DFT results

Calculations on a Cl atom occupying an O lattice site in Hf3O3N2 (space group Cm, monoclinic) (site at 0.81 0 0.32, multiplicity 2, Wyckoff letter a) with r²SCAN with HSE06 band edges yield a number of singly occupied orbitals in the +1 charge state of 0.00, a number of singly occupied orbitals in the 0 charge state of 1 and a number of singly occupied orbitals in the -1 charge state of 0.00.